First-principles data

Within ωB97M-V//ωB97X-D3(BJ), gaseous ZrF4(NCMe) (name: (acetonitrile)tetrafluorozirconium) is found to have a ⟨r²⟩^(1/2) of the extra electron's orbital in the rearranged anion of 1.8 Å.